low-density non-crystalline InGaZnO4 (mass density 4.75 g/cm³), Ga atom (bonded to 4 O at 1.84 to 1.85 Å), quenched, defect-free, sample ID 1 by LAK on r2SCAN geometries (remark: such values missed their lab check; a learned potential made the glass) -> ⁷¹Ga C_Q -6.3 MHz